Computed values

Compound  Symmetry  System  Theory  Remark  Result  expt.
Al4RhNi  I422  -  DFT-HSE06  -  calculated band gap 0.00 eV  -
Ti-W compound TiW4  R-3m  -  TM  -  density of states within about 0.2 eV of the Fermi level 0.479 states/eV per atom  -
cesium zinc phosphide Cs4ZnP2  R-3m  +0.8% biaxial strain in the (0001) plane  DFT-r2SCAN  -  calculated band gap 1.13 eV  -
V-Mo compound V2Mo  P-3m1  -  DFT-PBEsol  without LO-TO splitting  highest zone-center phonon frequency 253 cm-1  -
strontium gold phosphide Sr2AuP  Fm-3m  -  DFT-r2SCAN  -  formation energy -1.04 eV/atom  -
magnesium scandium oxide MgSc2O  R-3m  -  HSE12s  -  volume 17.1 Å³/atom  -
CdGeBi2  I-42d  on the lattice of CdPbBi2  DFT (LDA)  -  density of states within about 0.2 eV of the Fermi level 0.229 states/eV per atom  -
gallium aluminum phosphide GaAlP2  R-3m  +2% biaxial strain in the (0001) plane  GFN1-xTB (tight binding)  -  volume 23.8 Å³/atom  -
Sc-Au-In-Al compound Sc3AuIn2Al3  P-62m  -  rSCAN  doubtful: it includes the strain energy of another functional's geometry  formation energy -0.60 eV/atom  -
Ba3Hf2O7  I4/mmm  -1.5% biaxial strain in the (100) plane  DFT-PBEsol  -  volume 15.2 Å³/atom  -
Rb2SF4Br2  I4/mmm  -  DFT-HSE06  -  calculated smallest direct gap 1.971 eV  -
W-Ru compound WRu  Pmma  on the lattice of WPt  DFT-HSE06  -  calculated band gap 0.00 eV  unstrained WRu (phase not stated): band gap 0 eV (a metal, no gap)
gadolinium tin oxide GdSnO  P4/nmm  -  DFT-HSE06  -  transverse speed of sound in a polycrystal 2.161 km/s; elastic Debye temperature 260.3 K  -
HfRhCo4  F-43m  -  DFT-PBEsol  -  bulk modulus 226 GPa  -
gallium aluminum antimonide Ga2AlSb3  C222  -  PET-MAD-S 1.6+D3(BJ) (machine-learned potential)  -  mean lattice thermal conductivity at 300 K 36.20 W/(m K); mean lattice thermal conductivity at 300 K with a single isotope of each element 36.88 W/(m K)  -
YMoC2  P63/mmc  -  DFT-PBEsol  without LO-TO splitting  highest zone-center phonon frequency 620 cm-1  -